Simulation summary

Compound & Case & Theory & Remark & Result \\
\hline
AlHF2* → AlHF* + F* on Mo(110) & - & harmonic transition-state theory on RPBE//rev-vdW-DF2 & - & log10 of the backward rate constant in s⁻¹ (300 °C, per site at unit coverages) 11.8; log10 of the reaction probability per collision from the gas (300 °C) 0.0 \\
reaction ring-C6* → chain-C6* on Si-terminated tetragonal MoSi2(112) & chain-C6: a chain of bare carbon atoms, ring-C6: a ring of bare carbon atoms & harmonic transition-state theory on RPBE//rev-vdW-DF2 & the surface itself rearranges & log10 of the backward rate constant in s⁻¹ (300 °C) -11.4 \\